HSE06 hybrid DFT gives fct FePt ([100] axis strained uniaxially by +1%) a computed band gap of 0.00 eV. r2SCAN meta-GGA gives NbWSe4 (Cm) (on the lattice of NbWTe4) a density of states within about 0.2 eV of the Fermi level of 0.474 states/eV per atom.